Calculated properties

crystal; space group; system; functional; distance from the Ca atom to its nearest neighbour, C (charge +1) [Å]; displacement of the Ca atom from the lattice site (charge +1) [Å]; distance from the Ca atom to its nearest neighbour, C (charge 0) [Å]; displacement of the Ca atom from the lattice site (charge 0) [Å]; distance from the Ca atom to its nearest neighbour, C (charge -1) [Å]; displacement of the Ca atom from the lattice site (charge -1) [Å]
3C-CSi; F4̄3m, cubic; Ca(Si); HSE06; 2.25; 0.01; 2.24; 0.18; 2.22; 0.16